{"formula": "Ag2ZnSnS4", "sg": "I-42m", "xc": "r²SCAN", "calculated lowest direct bandgap [eV]": 0.670}
{"formula": "InAlPAs", "sg": "Pmm2", "case": "at 1.5 GPa", "xc": "AM05", "calculated lowest direct bandgap [eV]": 1.205}
{"formula": "RbPbRhF6", "sg": "F-43m", "xc": "QSGW", "calculated lowest direct bandgap [eV]": 6.327}
{"formula": "Mg3ZnSe2Te2", "sg": "R3m", "xc": "HSE", "calculated lowest direct bandgap [eV]": 2.253}
{"formula": "C6H6N2O4S", "sg": "#9", "case": "+1.5% shear strain between [001] and [010]", "xc": "HSE06+D3", "calculated lowest direct bandgap [eV]": 3.924, "strain energy Es [meV atom⁻¹]": 0.008, "shearing stress [GPa]": 0.063}
{"formula": "Ga2HgS2Se2", "sg": "#1", "xc": "PBEsol+D3", "calculated lowest direct bandgap [eV]": 1.229}
{"formula": "Al7As3P4", "sg": "#160", "xc": "r²SCAN", "calculated lowest direct bandgap [eV]": 2.551}
{"formula": "wurtzite CdSe", "sg": "#186", "case": "+2.25% shear strain between [11-20] and [0001]", "xc": "HSE", "calculated lowest direct bandgap [eV]": 1.503, "directional harmonic mean hole mass ⟨1/mh*⟩⁻¹ [m₀]": 0.301, "strain energy Es [meV atom⁻¹]": 0.641, "shearing stress [GPa]": 0.315, "experiment": "unstrained CdSe (P63mc): band gap 1.8 eV (295 K), hole mass 0.6 m_e (density-of-states)"}